At the DFT-HSE06 level, O-site N adjacent to O-site N in ferroelectric orthorhombic HfO2 (charge +3, spin 1/2, on the O site with 3 Hf at a mean 2.10 Å and the O site with 4 Hf at a mean 2.18 Å, about C1 symmetry) (remark: the electron may be partly the host's own) shows a net spin on all the Hf atoms of 0.10 electrons, a net spin on all the N atoms of 0.79 electrons and a net spin on all the O atoms of 0.12 electrons.
At the DFT-HSE06 level, Hf-site Sr adjacent to O-site N in HfZrO4 (hafnium zirconium oxide) (Pc) (polar orthorhombic phase, Hf and Zr in alternate (001) planes, charge +2, spin 1/2, on the O site with 2 Hf and 1 Zr at a mean 2.11 Å, about C1 symmetry) shows a net spin on all the Hf atoms of 0.00 electrons, a net spin on all the N atoms of 0.57 electrons, a net spin on all the O atoms of 0.39 electrons, a net spin on all the Sr atoms of 0.00 electrons and a net spin on all the Zr atoms of 0.03 electrons.